DFT results

* Sr3Mo2N6 (Imm2): DFT (r2SCAN) constant-volume specific heat (Cv, 298 K) 0.395 J/g·K
* CsTbS2 (R-3m): r²SCAN+rVV10 constant-volume specific heat (Cv, 298 K) 0.265 J/g·K